{"compound": "AsLaOS₂", "space_group": "No. 14", "method": "an optimally tuned hybrid (PBE-based)", "tuned short-range Hartree–Fock exchange fraction [%]": 29.3, "WF spread Ω for the orbital used to tune the hybrid [Å²]": 2.22}